Calculated properties

At the r²SCAN level, Cd3O7Zn4 (Cm) shows a calculated widest gap in the density of states around EF of 0.233 eV and a calculated E_LUMO − E_HOMO of 0.233 eV. At the SOGGA level, Hf5N6Ti (P-6m2) shows a density of states within about 0.4 eV of the Fermi energy of 0.253 states/eV per atom. At the r²SCAN level, substitutional Sb on the Sc site (Sb_Sc) in N2ScZr (P4/mmm) (1 in 8) shows a unit cell dimension a of 3.234 Å, a c-axis length of 4.558 Å, an avg. dopant–NN distance (6 neighbors) of 2.347 Å and a relative variation of the volume per atom of 1.915 %. At the OFR2 level, a neutral Sb vacancy in Ti7Nb3Ga3Sb3 (P-62m) (32-atom cell, from the pure elements) (remark: doubtful: it includes the strain energy of another functional's geometry) shows a formation enthalpy of 3.63 eV.